Computed values

When F on O's site in amorphous InGaZnO4 of low density (4.75 g/cm³) (charge -1, as a fluoride ion, with two electrons trapped near it, with F bonded to Zn at 2.13 Å, In at 2.24 Å, In at 2.45 Å) is calculated with r2SCAN (remark: a learned potential made the glass), the harmonic frequency of the defect's highest localized mode with the host clamped is 288 cm^-1 and the net atomic charge of that F from Bader analysis is -0.81 e.